HSE gives Fe substituting for Mg in rock-salt MgO (charge 0, spin 2, about C2h symmetry, nucleus: Mg with 6 O at 2.09 to 2.10 Å, 4.22 Å from the atom with the most spin, mean of 2 alike) (remark: the isotropic part lacks core polarization) a smallest-magnitude principal value of the ²⁵Mg hyperfine tensor of -0.33 MHz, a principal value of A(²⁵Mg) with the second-largest magnitude of -0.34 MHz and a largest-magnitude principal value of the ²⁵Mg hyperfine tensor of -0.62 MHz.